Calculated properties

hydroxylated monoclinic HfO2(-111) slab carrying 2.3 bridging and 2.3 terminal OH groups per square nanometer, band of the bend of OH bonded to Hf (one mode per cell) at the reacting site before the step O-H* + ZrCl4 → O-ZrCl3* + HCl, A_cell = 1.3 nm² / rev-vdW-DF2 (remark: such values missed their lab check in r2SCAN+rVV10) / harmonic wavenumber: 680 cm-1
CF adsorbed on α-cristobalite SiO2(101) with 2.4 OSiMe3 and 2.4 OH per nm², coverage 0.61 per nm², reacted: C2H3F (with CH3 from the surface, on Si) / rev-vdW-DF2//r²SCAN+rVV10 (remark: not checked against measurements; one of several forms of this termination; other products may be lower) / reactive adsorption energy from the gas (negative if exothermic): -3.19 eV
amorphous indium-gallium oxide (3:1 In:Ga), In atom (neighbours O at 2.07, 2.13, 2.15, 2.21, 2.27 and 2.43 Å; nearest metal Ga at 2.94 Å; 4.46 Å from the defect) at an O vacancy with one H 3.4 Å away (charge 0; as H on metal; the missing O was bonded to 2 In and 1 Ga; the metals nearest to the vacant site are In at 2.0 Å, In at 2.1 Å, In at 3.4 Å, In at 3.5 Å and In at 3.7 Å) / HSE06 on r²SCAN geometries (remark: not checked against measurements; a learned potential made the glass; this method's Ga and In couplings were 30 to 70% too small in two measured radicals; the isotropic part lacks core polarization; this form is never the stable one in HSE06) / isotropic ¹¹⁵In hyperfine coupling: 39.9 MHz / principal ¹¹⁵In hyperfine value (smallest in size): 38.2 MHz / principal ¹¹⁵In hyperfine value (middle in size): 38.7 MHz / principal ¹¹⁵In hyperfine value (largest in size): 42.7 MHz
Co(CO)3* → Co(CO)2* + CO* on Co-precovered, Si-terminated CoSi2(111) (2.7 Co/nm²), lateral cell area: 1.12 nm² / harmonic transition-state theory on r²SCAN+rVV10//rev-vdW-DF2 (remark: the same calculation in rev-vdW-DF2 missed its lab check on clean surfaces' barriers; may include the slab's own magnetism) / log10 of the forward rate constant in s⁻¹ (200 °C): 10.9 / log10 of the forward rate constant in s⁻¹ (300 °C): 11.3 / log10 of the forward rate constant in s⁻¹ (400 °C): 11.5
the aqueous cleavage of the Zn-O bond of Zn(OH)(H2O)2-OGa(OH)2(H2O) (a cluster model of an oxide of In, Ga, Zn or Sn, such as IGZO or ITO) by HF2⁻, 3 further explicit waters, etchant at 1 mol/L, a path on which the metal first binds the new group / ωB97M-V/C-PCM//B3LYP-D4 (remark: this method missed its lab check; in ωB97M-V/SMD it lies below a neighboring minimum, so is no barrier from that side; includes the metal's uptake of water; the metal may hold too few waters; forms with a further bridge, which can be much lower, were left out) / Gibbs energy of the third transition state relative to the separated reactants (Zn-O breaks, 25 °C): -23.1 kJ/mol
hexagonal AlN (aluminum nitride) (P63mc, hexagonal), substitutional Se on the N site at a pure-screw threading dislocation (b = c), screw dislocation, b = [0001], line parallel to b, lowest-energy core configuration found, 1 defect per 10.0 Å of dislocation length / r²SCAN (remark: this method missed its lab check in Si) / binding energy to the dislocation (positive if they attract, charge +1): 4.15 eV / binding energy to the dislocation (positive if they attract, charge 0): 5.46 eV
O vacancy that has trapped two H in amorphous In–Ga–Zn oxide of composition In:Ga:Zn = 1:3:6, averaged over sites / DD-PBE0 + transition-state theory with r²SCAN prefactors (remark: a learned potential made the glass; not checked against measurements; a larger cell would probably lower r2SCAN's barrier at some sites) / log10 of the lowest-barrier hop's rate per second (charge 0, from two H on metals to H2, at 100 °C): -3.3 / log10 of the lowest-barrier hop's rate per second (charge 0, from two H on metals to H2, at 250 °C): 1.4 / log10 of the lowest-barrier hop's rate per second (charge 0, from two H on metals to H2, at 400 °C): 4.1
cubic NbN (niobium mononitride) (Fm-3m, cubic), [111] tensile test at a constant confining pressure of 8 GPa, other stresses relaxed, stress and strain measured from the hydrostatically compressed state / r²SCAN (remark: in r2SCAN the structure is unstable, or nearly so, even before it's strained) / distance between the Nb-N neighbours that the load stretches most (at 0% tensile strain): 2.188 Å / distance between the Nb-N neighbours that the load stretches most (at 1% tensile strain): 2.190 Å / distance between the Nb-N neighbours that the load stretches most (at 2.5% tensile strain): 2.192 Å / distance between the Nb-N neighbours that the load stretches most (at 5% tensile strain): 2.198 Å / distance between the Nb-N neighbours that the load stretches most (at 7.5% tensile strain): 2.204 Å / distance between the Nb-N neighbours that the load stretches most (at 10% tensile strain): 2.211 Å